| Compound | Case | Functional | Remark | ΔV (vacuum above minus vacuum below) [V] |
|---|---|---|---|---|
| NbOI$_{2}$-type monolayer of TaOBrI (Br above, I below) | optimized from a polar starting geometry | HSE06 on r2SCAN+rVV10 geometries | not checked against measurements; it has no polar well | -0.610 |
| single SnSe$_{2}$ sheet on a polar monolayer Ga$_{2}$Se$_{3}$ substrate of the α-In$_{2}$Se$_{3}$ structure type | 1×1 on 1×1 unit cells, mismatch taken up by the polar layer, its dipole directed away from SnSe$_{2}$, which is on the side with sixfold coordination | r2SCAN+rVV10 | not checked against measurements | -1.254 |
| monolayer GaSe on a polar monolayer of α-In2Se3-type Al2Se3 | 1×1 on 1×1 cells, the polar layer strained to fit, the polar layer's dipole away from GaSe, which lies on its sixfold side | optB86b-vdW | not checked against measurements | -1.742 |